Computed values

At the r2SCAN+rVV10 level, a free-standing (111) slab of monoclinic (P21/c) Hf0.5Zr0.5O2 with 6 cation layers (Hf and Zr in alternate planes, bare, doped with 2 Gd for Hf and 1 O vacancy per 49 Å² cell, dopants in the second cation layer) (remark: not checked against measurements) shows a dopant solution energy (bixbyite Gd2O3 consumed, monoclinic HfO2 formed) of 0.049 eV per Gd and a doping-induced shift of the dopant-side vacuum level relative to the far-side vacuum level of -0.79 eV.

At the one-shot HSE06 on r2SCAN+rVV10 orbitals and geometries level, an unsupported 6-cation-layer slab model of the rutile (P42/mnm) TiO2 (110) surface (2×1 cell, bare, doped with 2 Gd for Ti and 1 O vacancy per 38 Å² cell, dopants in the middle layers) (remark: not checked against measurements) shows a solution energy (taking up bixbyite Gd2O3 and giving off rutile TiO2) of 0.647 eV per Gd.